DFT results

rev-vdW-DF2 gives an adlayer of atomic C on Al-terminated Ni2Al3(10-11) (1.21 nm² cell) (remark: the surface itself rearranges; lies above a mixture of thinner and denser layers in rev-vdW-DF2) a Φ at 5.8 adsorbates per nm² of 4.51 eV, a Δq_Bader per adsorbate (mean, negative for electron gain) at 5.8 nm⁻² of -2.66 e and a Φ at 8.3 adsorbates per nm² of 4.47 eV.
ωB97M-V/SMD//B3LYP-D4 predicts that the aqueous cleavage of the Si-Si bond of SiF3-SiH2BH3⁻ (a cluster model of boron-doped silicon) by F⁻ (3 additional explicit water molecules, 1 M etchant, associative mechanism) (remark: this method missed its lab check; continuum solvation is poor at so high a charge) has an electronic complexation energy (reactant complex minus separated reactants) of -24.4 kJ/mol, a ΔE_elec of the intermediate (adduct) vs. separated reactants of -62.1 kJ/mol, an electronic energy of the second transition state relative to the separated reactants (Si-O forms, Si-Si breaks and H transfer) of 60.7 kJ/mol and a relative electronic energy of the product complex (separated reactants set to zero) of -180.8 kJ/mol.
harmonic transition-state theory on rev-vdW-DF2 predicts that the dissociation step Mo(NH3)P(PF3)(ad) → Mo(NH3)P(ad) + PF3(ad) on β-Mo2N(001) with mixed Mo/N termination (remark: this method missed its lab check on barriers; only an estimate, as no saddle converged; further bonds break past the saddle) has a log10 of the forward rate coefficient in s⁻¹ at 200 °C of 11.0, a log10 of the forward rate coefficient in s⁻¹ at 300 °C of 11.3, a log10 of the forward rate coefficient in s⁻¹ at 400 °C of 11.5 and a log10 of the reverse rate constant in s⁻¹ at 300 °C, per site at unit coverages of 12.3.
rev-vdW-DF2 gives CH3CH2OH(ads) → CH3CH2O(ads) + H(ads) on Mo(110) at a PhEt precoverage of 1.7 nm⁻² (1.75 nm² cell, PhEt: ethylbenzene) (remark: this method missed its lab check on clean surfaces' barriers; the search may have missed a lower arrangement of the layer) a forward barrier Ea,fwd, referenced to the adsorbed reactant of 0.15 eV and a transition-state energy relative to the separately adsorbed products of 1.76 eV.
r2SCAN on r2SCAN+rVV10 geometries predicts that a Cl atom (bonded to 3 Ni of the surface) of reacted MoO2Cl2 (split into ClMoO2 (on Ni) and Cl (on Ni)) on bare Ni(111) (coverage 1.20 per nm²) (remark: other products may be lower) has a Bader atomic charge q(Cl) in the electronic ground state of -0.49 e, an atoms-in-molecules (AIM) charge on Cl with the core vacancy present and its charge counted of -0.03 e and a core-hole-induced increase in the adsorbate's Bader electron count (overestimates CT) of 0.61.
detailed balance with unit sticking on r2SCAN+rVV10//rev-vdW-DF2 gives Hf(N(CH3)2)3Cp adsorbed on Si-terminated HfSi(210) (axes b < c < a) (remark: the same calculation in rev-vdW-DF2 missed its lab check on binding energies) a log₁₀ of the desorption rate coefficient in s⁻¹ at 200 °C of 2.3, a log₁₀ of the desorption rate coefficient in s⁻¹ at 300 °C of 5.5 and a log₁₀ of the desorption rate coefficient in s⁻¹ at 400 °C of 7.7.
HSE06 on r2SCAN geometries gives C-site O impurity at the Frank partial bounding an extrinsic stacking fault in cubic C (#227) (Burgers vector 1/3⟨111⟩, line along ⟨110⟩, fault plane (111), core structure: 5/7 ring, with every atom fourfold, one defect per 10.1 Å of line) (remark: the same calculation in r2SCAN missed its lab check in Si) a binding energy to the dislocation (positive = attractive) at a Fermi level 0.15 eV above the VBM of 4.00 eV and a binding energy to the dislocation (positive = attractive) at a Fermi level 4.24 eV above the VBM of 5.59 eV.
HSE06 hybrid DFT predicts that Cr_Ga in zinc blende GaAs (charge 0, spin 3/2, about C3v symmetry, nucleus: Ga with 4 As at 2.44 to 2.45 Å, 4.1 Å from the atom with the most spin, mean of 3 alike) (remark: the isotropic part lacks core polarization) has an A_iso(⁶⁹Ga) of 39.4 MHz and an axial hyperfine coupling constant b of ⁶⁹Ga (with A∥ = a + 2b) of 1.52 MHz.
harmonic transition-state theory on rev-vdW-DF2 predicts that the reaction HCOOH* → HCO* + OH* on Ir(211) precovered with 1.6 (EtCp) per nm² (A = 1.82 nm²) (remark: this method missed its lab check on clean surfaces' barriers; any barrier to entering the layer is left out) has a log10 of the reactive sticking probability at 300 °C, assuming no blocking by the layer of -0.1.
DD-PBE0 on HSE06 geometries gives the S_O-Ca_Hf associate in monoclinic HfO2 (charge +1, spin 1/2, on the O site with 3 Hf at a mean 2.08 Å, about C1 symmetry, nucleus: Ca with 6 O at 2.15 to 2.42 Å and 1 S at 2.68 Å, part of the defect, 2.68 Å from the atom with the most spin) (remark: this charge is never the stable one; the isotropic part lacks core polarization) an isotropic ⁴³Ca hyperfine coupling a of -0.26 MHz and an anisotropic ⁴³Ca hyperfine constant b (A∥ = a + 2b) of -0.95 MHz.
rev-vdW-DF2 with HSE06 band edges gives Mo on Ge's site in Ge4Se3S (P-1) (an ordered alloy, on the 2i site with 1 S + 2 Se neighbours at a mean 2.53 Å, with the pure elements as reservoirs) (remark: not checked against measurements) a formation energy with the Fermi level at midgap of 1.62 eV and a favoured charge state with the Fermi energy at the middle of the band gap of 0.00 e.
r2SCAN meta-GGA gives an O atom (bonded to 1 In and 2 Ga; 3.39 Å from the defect) at interstitial H (charge +1; as a hydroxyl; nearest metals Ga at 2.5 Å, In at 2.6 Å, In at 2.7 Å, Ga at 2.9 Å and Zn at 3.0 Å) in amorphous phase of In-Ga-Zn-O with 1:1:2 cation stoichiometry (remark: not checked against measurements; a learned potential made the glass; without the cell's charged background, about 0.2 eV higher per unit of positive charge; with the core hole its sign may differ) an initial-state oxygen 1s core-electron binding energy minus its mean value in the film without defects of 0.80 eV and an initial-state O 1s core-level binding energy shift relative to the same atom in the defect-free structure of 0.02 eV.